Formula	Space group	System	Functional	Formation energy E_f [eV]
CsTe2O6	Fd-3m	neutral H interstitial, 36-atom cell, from the pure elements	GGA-PBEsol	-0.06